Ti₂Pd₂InSb (Fdd2, orthorhombic), neutral Ti vacancy defect (Vac_Ti), cell size N_atoms = 24
functional: HISS
computed energy gap between occupied and unoccupied states: 0.000 eV

HfMoO₄ (I4₁/amd, tetragonal), Cr substituting for Mo (Cr_Mo), sublattice concentration 1/4
functional: HSE06
computed energy gap between occupied and unoccupied states: 1.468 eV
total magnetization of the cell: 8 μ_B
maximum atom-resolved spin moment: 2.268 μ_B

In₅GaP₂As₄ (P3m1, trigonal), neutral As-on-P antisite defect (As_P) (next to 3 Ga and 1 In), cell size N_atoms = 48
functional: PBEsol
computed energy gap between occupied and unoccupied states: 0.000 eV

InGa₅Sb₆ (P4̄m2, tetragonal), Cd substituting for Ga (Cd_Ga) (site 3 of 3), sublattice concentration 1/10
functional: r2SCAN+SOC
computed energy gap between occupied and unoccupied states: 0.000 eV